Calculated properties

* substrate-free HfO$_{2}$ film 5 cation layers thick, cut parallel to the (101) plane of the tetragonal P42/nmc crystal, indices for (a, b, c) = (3.6, 3.6, 5.2) Å, 1 NH$_{3}$(ads) per 45 Å² on each side: r2SCAN+rVV10 (remark: not checked against measurements; the bare film is only metastable; it may have no barrier to the lower form; only metastable) average adsorption energy E$_{ads}$ per NH$_{3}$ molecule, referenced to the clean slab (negative if favourable) -1.430 eV
* substrate-free ZrO$_{2}$ film 8 cation layers thick, cut parallel to the (112) plane of the tetragonal P42/nmc crystal, indexing cell: 3.6 × 3.6 × 5.2 Å, surface substitution: 3 O by 2 N, substitutions per face: 1 per 37 Å² cell: HSE06 on r2SCAN+rVV10 geometries (remark: not checked against measurements; the bare film is only metastable; it may have no barrier to the lower form; only metastable) energy of the substituted film plus released H$_{2}$O minus that of the bare film plus consumed NH$_{3}$, per 3 O replaced by 2 N 3.964 eV, Δ(E$_{vac}$ − E$_{VBM}$) relative to the bare film (bulk VBM, mean of the two faces) -1.16 eV
* substrate-free Hf$_{0.5}$Zr$_{0.5}$O$_{2}$ film 8 cation layers thick, cut parallel to the (112) plane of the tetragonal P42/nmc crystal, Miller indices referred to a 3.6 × 3.6 × 5.2 Å cell, alternating Hf and Zr planes, 1 O each replaced by 2 F per surface per 37 Å² cell: LDA on r2SCAN+rVV10 geometries (remark: not checked against measurements; it may have no barrier to the lower form; rough, as the bare film leaves this phase; only metastable) substitution energy per O replaced with 2 F, relative to the clean slab, with HF as reactant and H$_{2}$O as by-product (negative if exothermic) -2.632 eV